DFT results

RPBE on r2SCAN geometries run on amorphous Cu50Zr50 with one Cu atom replaced by Pt, mean over sites (remark: not checked against measurements; a learned potential made the glass; some hops end in hardly any well; sites were chosen for an easy hop of the host's atom) finished: activation barrier for a jump into an adjacent vacant Cu site = 0.98 eV